the Os adatom on Al-terminated CsCl-type OsAl(100), ideal cut, lowest-energy termination by r²SCAN + transition-state theory with r²SCAN vibrations (remark: this method missed its lab check on pure metals' adatoms; uses lower magnetic states in which it wasn't relaxed) => log10 D_defect (cm²/s) at 300 °C -17.1, common logarithm of the surface mass-transport product δD (cm³/s) in stoichiometric material at 100 °C -62.2, common logarithm of the surface mass-transport product δD (cm³/s) in stoichiometric material at 300 °C -43.1, common logarithm of the surface mass-transport product δD (cm³/s) in stoichiometric material at 400 °C -37.8
bare Cu(111) slab, reaction Ru(EtCp)2 → C14H17Ru* + H* (by C-H scission; Ru(EtCp)2 = bis(ethylcyclopentadienyl)ruthenium) at a full inhibitor layer of pivalic acid (bound by tBuCOOH → C5H9O2* + ½ H2; 3.4 per nm²), 1.48 nm² cell by r²SCAN+rVV10 (remark: an unconfirmed saddle; the inhibitors move aside, over an unknown barrier) => reacting C-H distance at the transition state 1.86 Å, reacting H-Cu distance at the transition state 1.60 Å, reacting C-Cu distance at the transition state 2.20 Å
amorphous InGaZnO4 cooled from the melt at 270 K/ps, O atom (bonded to 2 In and 1 Zn; 3.64 Å from the defect) at interstitial H (charge -1; as a hydroxyl; nearest metals Ga at 2.4 Å, In at 2.6 Å, In at 2.6 Å, Zn at 3.0 Å and Ga at 3.2 Å) by r²SCAN (remark: such values missed their lab check; a learned potential made the glass; it may ionize in a larger cell; metals trap two of the electrons, and in HSE06 such forms are almost never as stable as charge +1; includes a lasting rearrangement of the glass) => ¹⁷O quadrupole coupling C_Q (eQV_zz/h) 4.70 MHz, ηQ 0.40
gas-phase oxidative addition Pt(CH3)2(cod) + HCl → PtH(CH3)2(cod)Cl, cod: 1,5-cyclooctadiene by ωB97M-V//ωB97X-D3(BJ) (remark: this method missed its lab check on activation energies) => enthalpy of activation at 298 K (singlet pathway, from separated reactants) 100.9 kJ/mol
aqueous cleavage of the Si-O bond of Si(OSiH3)2(SiH3)-OSiH3 (a cluster model of silicon's native oxide) by OH⁻, 3 further explicit waters, etchant at 1 mol/L, associative path by LC-ωPBE-D3(BJ)/SMD//B3LYP-D4 (remark: this method missed its lab check; the change with temperature is unreliable) => log10 of the Eyring rate constant per bond (s⁻¹) at 80 °C and 1 M etchant 3.5
a free-standing (101) film of 6 cation layers cut from tetragonal (P42/nmc) HfO2, indexed on a 3.6 × 3.6 × 5.2 Å cell, 1×2 cell, bare, doped with 1 Si for Hf per 89 Å² cell, dopants in the middle layers by one-shot HSE06 on r²SCAN+rVV10 orbitals and geometries (remark: not checked against measurements) => Si solution energy E_sol (α-cristobalite as source, monoclinic HfO2 as by-product) 0.910 eV per Si
wurtzite GaN (space group P6_3mc, #186), Ni_Ga center, charge 0, spin 3/2, about C3v symmetry, nucleus: Ni with 4 N at 1.94 to 1.95 Å, part of the defect and with the most spin by r²SCAN on HSE06 geometries => net unpaired spin inside the atomic Voronoi polyhedron 1.845 electrons
Al3Sc (space group Pm-3m), randomly placed interstitial C atoms, 5.8 per 100 lattice sites, atoms at rest, averaged over directions by PBEsol + Kubo-Greenwood (remark: not checked against measurements) => electrical resistivity in the T → 0 limit 70.9 μΩ cm, ratio of residual resistivity ρ0 to defect content 12 μΩ cm per % of sites
diamond-cubic Ge (space group Fd-3m, #227), (O_i–H_i) defect complex, at the measured lattice, charge +1, C2 symmetry, atom: the defect's H, with 1 O as neighbours by r²SCAN => highest local vibrational mode (LVM) frequency with only this atom allowed to move 3393 1/cm, single-atom vibrational frequency along the axis of intermediate stiffness with all other atoms frozen 1083 1/cm, Einstein-oscillator wavenumber ν̃_E for one atom vibrating along its axis of smallest force constant in an otherwise rigid lattice 284 1/cm
single gas-phase pair of neutral Ne and Cd atoms, lowest electronic state found, relative to the separate atoms by scalar-relativistic MP2 (remark: not checked against measurements) => E_int at R = 0.2 Å 8869.7 eV, E_int at R = 0.25 Å 5456.0 eV, E_int at R = 0.3 Å 3576.3 eV, E_int at R = 0.35 Å 2481.7 eV, E_int at R = 0.4 Å 1790.0 eV, E_int at R = 0.45 Å 1304.0 eV
single gas-phase pair of neutral Na and Ta atoms, lowest electronic state found, head-on collision, by centre-of-mass energy by scalar-relativistic CCSD(T) (remark: not checked against measurements) => r_min at 300 eV 0.735 Å, r_min at 1000 eV 0.524 Å, r_min at 3000 eV 0.3601 Å
polar orthorhombic Hf0.5Zr0.5O2 (space group Pca2_1) with 6.25% of the cations replaced by Ga and 6.25% by Ta, stress-free, one quasi-random Hf14Zr14Ga2Ta2O64 cell, uniform polarization reversal with oxygen crossing the cation planes, through Pbcm by r²SCAN+rVV10 => anion switching displacement relative to the cations (mean) 0.738 Å, effective charge per anion over the polarization reversal path -2.03 e
reaction Ru(dmpd)* + O* → Ru* + CH3C(CH2)CHC(CH2)(CH3)O* on Ru(10-15), dmpd: 2,4-dimethylpentadienyl by optB88-vdW//rev-vdW-DF2 (remark: this method puts whole depositions too far uphill) => ΔrE for separately adsorbed species 1.60 eV
amorphous In-Ga-Zn oxide (In:Ga:Zn = 2:2:1), O atom (bonded to 3 In and 1 Ga; 2.87 Å from the defect) at interstitial H (charge -1; as a hydroxyl; nearest metals Ga at 2.3 Å, In at 2.7 Å, Ga at 2.9 Å, In at 2.9 Å and Ga at 2.9 Å) by r²SCAN (remark: such values missed their lab check; a learned potential made the glass; metals trap two of the electrons, and in HSE06 such forms are almost never as stable as charge +1) => ¹⁷O quadrupole coupling C_Q (eQV_zz/h) 2.37 MHz, ηQ 0.22
gaseous Ir(CO), name: carbonyliridium by ωB97M-V without VV10//ωB97X-D3(BJ) (remark: not checked against measurements) => α_iso (static, electronic) 8.48 Å³
ZrO2(-111) (monoclinic, fluorinated surface, 18.0 F/nm²), reaction Zr* + 4 F* + 4 SiBr4(g) → Zr vacancy + ZrBr4(g) + 4 SiFBr3(g) at a top Zr atom (originally bonded to already come out onto the surface, 6.4 Å from its site, and has 6 F), in a rebuilt form of the surface, 1.33 nm² cell by RPBE//r²SCAN+rVV10 (remark: r2SCAN+rVV10 missed its lab check on which materials etch; the surface has many rebuilt forms, and lower ones may exist; the surface is metastable, as it has a lower form) => overall reaction energy, normalised to the number of atoms removed 0.00 eV
reaction Cu(acac)2* → Cu(acac)* + acac* on Al-terminated θ-CuAl2(001), acac: acetylacetonate by harmonic transition-state theory on RPBE//rev-vdW-DF2 (remark: the surface itself rearranges; the saddle has no imaginary mode on a rigid slab; it probably has a faster way to split) => log10 of the backward rate constant in site⁻¹ s⁻¹ at 300 °C and unit coverages 1.0
single W adatom on 1L-MoSe2 by r²SCAN+rVV10 (remark: the adatom is metastable, as it's lower once it enters or rearranges the surface) => minimum adatom–Se distance in the ground-state adsorption geometry 2.51 Å, vertical adatom height in the most favourable adsorption site, referenced to the clean surface's outermost atom 1.57 Å, Bader charge at the most stable site 0.54 e, adatom local spin magnetic moment, magnitude, by Hirshfeld analysis at the energetically most favorable site 3.94 μ_B
reaction PhEt* + O* → cyclo[C(CHCH3)CHCHCHCHCH]* + OH* on Mo(110), PhEt: ethylbenzene by r²SCAN+rVV10//rev-vdW-DF2 (remark: not checked against measurements) => ΔrE for separately adsorbed species 0.32 eV
a shorted capacitor of wurtzite Al0.67Sc0.33N (0001) between Pt(111) electrodes, 8 cation planes thick, ordered alloy with zigzag chains of the rarer cation, fcc Pt strained to fit the film, abrupt single-domain model, with 1/3 H added for each outermost cation at its top interface, polarized toward the top interface, at the interface that the polarization points toward by r²SCAN+rVV10 (remark: not checked against measurements) => areal number density of film H to electrode Pt contacts 10.9 per nm², shortest distance from a film hydrogen atom to an electrode platinum atom 1.79 Å, ⟨d⟩ of H(film)–Pt(electrode) contacts 1.82 Å, areal number density of film Al to electrode Pt contacts 7.2 per nm², shortest distance from a film aluminum atom to an electrode platinum atom 2.56 Å, ⟨d⟩ of Al(film)–Pt(electrode) contacts 2.61 Å
aqueous Ga-As scission with OH⁻ as the etching species (GaCl2(H2O)-AsH2 cluster for GaAs), 3 further explicit waters, etchant at 1 mol/L, hydrolysis by r²SCAN-D4/SMD//B3LYP-D4 (remark: this method missed its lab check; in ωB97M-V/SMD it lies below a neighboring minimum, so is no barrier from that side; includes the metal's uptake of water; the metal may hold too few waters) => free energy of the hydrogen-transfer transition state TS2 with respect to the isolated reactants at 25 °C 6.5 kJ/mol
ordered inverse spinel SnZn2O4 (space group P4_122, #91), Ge_Sn center, in the growth that favours it most, with chemical potentials relative to the elements of -0.12 eV for Ge and 0 eV for Sn by r²SCAN with HSE06 band edges (remark: not checked against measurements) => formation energy (charge 0, Fermi level at VBM) 0.18 eV, formation energy with the Fermi level at midgap 0.18 eV
AlF3 adsorbed on Rh(111) by detailed balance with unit sticking on r²SCAN+rVV10//rev-vdW-DF2 (remark: the same calculation in rev-vdW-DF2 missed its lab check on binding energies; the slab's lower magnetic state isn't used) => log10(kd/s⁻¹) for desorption at 200 °C -1.4, log10(kd/s⁻¹) for desorption at 300 °C 1.6, log10(kd/s⁻¹) for desorption at 400 °C 3.7
diamond cubic Si (space group Fd-3m), Ir on Si's site, neutral, 1 unpaired electron, 1e20 defects/cm³ by HSE06 (partly with r²SCAN force constants) + T-matrix and Boltzmann transport (remark: the same calculation in r2SCAN missed its lab check; leaves out scattering by the defect's spin or reorientation; rough, as its electronic state depends on the k-points) => reduction in lattice thermal conductivity at 300 K 74 %, additional thermal resistivity at 300 K 17 m K/kW